DFT results

PtSe (P42/mmc), As substituting for Se, 1 in 16 by r2SCAN → density of states within about 0.4 eV of the Fermi level 0.393 states/eV per atom